First-principles data

According to HSE06 with PBE spin-orbit shift and PBE potential alignment, the AlAs-on-GaAs stack (GaAs strain −2.5%, cation-first sequence) (remark: positive if it keeps its carrier in the second material) has a valence band edge offset of 0.548 eV and an offset between the conduction band minima of -0.198 eV.

At the VASP (PBE) level, the AlSb-on-GaSb stack (GaSb strain −1%, cation-first sequence) (remark: positive if it keeps its carrier in the second material) shows a valence band edge offset of 0.365 eV and an offset between the conduction band minima of 0.606 eV.

According to our DFT code (LDA), Al3InAs4 on AlGaAsSb at +1% strain, anion first (remark: positive if it keeps its carrier in the second material) has a valence band edge offset of 0.471 eV and an offset between the conduction band minima of 0.281 eV.

According to VASP (PBE), the AlInAs₂-on-GaAs stack (GaAs strain −1%, cation-first sequence) (remark: positive if it keeps its carrier in the second material) has a valence band edge offset of 0.0300 eV and an offset between the conduction band minima of 0.239 eV.

According to VASP (LAK), the Al₃InAs₃Sb-on-AlGa₃Sb₄ stack (AlGa₃Sb₄ strain +0%, cation-first sequence) (remark: positive if it keeps its carrier in the second material) has a valence band edge offset of 0.563 eV and an offset between the conduction band minima of -0.269 eV.

According to VASP (LAK), GaIn3PAs3 on Ga2AsSb at −1% strain, anion first (remark: positive if it keeps its carrier in the second material) has a valence band edge offset of 0.472 eV and an offset between the conduction band minima of -0.0356 eV.

According to our DFT code (PBE), the anion-first Al₂AsSb/Ge₅Sn₃ interface with Ge₅Sn₃ under −1.2% strain (remark: positive if it keeps its carrier in the second material) has a valence band edge offset of 0.612 eV and an offset between the conduction band minima of 0.993 eV.

At the DFT code (LDA) level, the anion-first Al₃InP₄/GaP interface with GaP under +1.4% strain (remark: positive if it keeps its carrier in the second material) shows a valence band edge offset of 0.429 eV and an offset between the conduction band minima of -0.0867 eV.